First-principles data

Q: What does r2SCAN give for Zr2Ir6B (Fm-3m)?
A: The magnetic moment per atom is 0.00 μB/atom.

Q: What does r2SCAN give for Hf3SnO8 (P2)?
A: The theoretical density is 8.90 g cm⁻³, the decomposition energy (negative if stable) is 34 meV per atom and the cohesive energy (E_coh) is 7.04 eV per atom.